Computed values

Calculations on triclinic Cs1 Fe1 Ge2 O6 in P1 with r²SCAN+U yield a density of 4.18 g/cm³ and an energy above competing phases of 33 meV/atom.

Calculations on rhombohedral lanthanum tungsten nitride (LaWN₃) in R3̄c (ISPIN = 1) with PBE yield a density of 9.45 g/cm³, a cohesive energy of 6.66 eV/atom and a states at Fermi level of 0.16 per eV per atom.

With r2SCAN, we obtain for orthorhombic SrCu₅Sb₃ (strontium copper antimonide) in Cmcm a density of 7.20 g/cm³, an energy above competing phases of 63 meV/atom, a cohesive energy of 3.43 eV/atom and a states at Fermi level of 0.33 per eV per atom.

Calculations on cubic intermetallic CaLaIr₄ in F4̄3m (ISPIN = 1) with r2SCAN yield a density of 14.19 g/cm³, a cohesive energy of 6.41 eV/atom and a states at Fermi level of 1.06 per eV per atom.

Calculations on LiLuMo2O8 in P2 with r2SCAN yield a density of 5.81 g/cm³, an energy above competing phases of 30 meV/atom and a cohesive energy of 5.89 eV/atom.

Calculations on monoclinic Be2 F2 O4 S1 in C2 with PBE yield a density of 2.48 g/cm³, an energy above competing phases of 13 meV/atom and a cohesive energy of 5.10 eV/atom.

With r2SCAN, we obtain for BaHg3Tl in I4mm a density of 10.36 g/cm³, a cohesive energy of 1.47 eV/atom and a states at Fermi level of 0.53 per eV per atom.

With r2SCAN, we obtain for SrCaNb2O6 in Pmn21 a density of 5.36 g/cm³, an energy above competing phases of 57 meV/atom, a cohesive energy of 6.44 eV/atom and a states at Fermi level of 0.31 per eV per atom.

Calculations on orthorhombic Cl1 F2 O1 Pa1 in Pnma with r²SCAN+rVV10 yield a density of 6.64 g/cm³ and a cohesive energy of 6.13 eV/atom.

In the lab, KAgSe (P4/nmm) shows a density of 4.84 g/cm³ (PbFCl type, X-ray density, X-ray diffraction). Calculations on tetragonal KAgSe (potassium silver selenide) in P4/nmm with rev-vdW-DF2 yield a density of 4.87 g/cm³ and an energy above competing phases of 25 meV/atom.

In experiments on CaFe2O4 (Pnma), the density is 4.81 g/cm³. Calculations on harmunite (calcium ferrite) with r2SCAN yield a density of 4.84 g/cm³, an energy above competing phases of 19 meV/atom and a cohesive energy of 5.39 eV/atom.

Calculations on monoclinic H5 N2 Na1 in Cc with r2SCAN yield a density of 1.32 g/cm³, an energy above competing phases of 16 meV/atom and a cohesive energy of 3.15 eV/atom.